Simulation summary

Crystal; Symmetry; Method; Remark; Density of states N(E) averaged over approximately EF ± 0.4 eV [states/eV per atom]
monoclinic ordered Ta0.25Nb0.75P; Cm; HSE; doubtful: the average over energy may be far from the value at the Fermi level itself, and can even change the other way; 0.128